Simulation summary

Within rev-vdW-DF2, AlI3 adsorbed on Al/Rh-terminated RhAl(110) precovered with 2.8 Me-amd per nm² (1.77 nm² cell, Me-amd: N,N'-dimethylacetamidinate) (remark: it may split as it lands) is found to have a minimum bond length from adsorbed-species aluminum to surface rhodium of 2.36 angstrom, a nearest-neighbour distance from adsorbate Al to surface Al of 3.01 angstrom, a minimum bond length from adsorbed-species iodine to surface rhodium of 2.78 angstrom, a minimum bond length from adsorbed-species iodine to surface aluminum of 3.08 angstrom and a r_max(Al–I), adsorbate-internal bonds of 2.80 angstrom.
Within rev-vdW-DF2, atomic Al adsorbed on Rh(111) precovered with 11.9 AlF per nm² (1.01 nm² cell) (remark: the layer rearranges into a higher form than its reference, and a lower one may exist; the search may have missed a lower arrangement of the layer) is found to have a minimum bond length from adsorbed-species aluminum to surface rhodium of 2.43 angstrom.